{"compound": "AlSnSeS", "space_group": "No. 46", "method": "revTPSS", "remark": "doubtful: it includes the strain energy of another functional's geometry", "formation energy [eV/atom]": -0.68}
{"compound": "InB₄N₄P", "space_group": "No. 160", "method": "DFT-PBEsol", "formation energy [eV/atom]": -0.29}
{"compound": "Y₂PtAu", "space_group": "No. 38", "method": "r²SCAN+SOC", "formation energy [eV/atom]": -1.18}
{"compound": "Cd₃Se₂Te", "space_group": "No. 21", "method": "DFT-r2SCAN", "formation energy [eV/atom]": -0.69}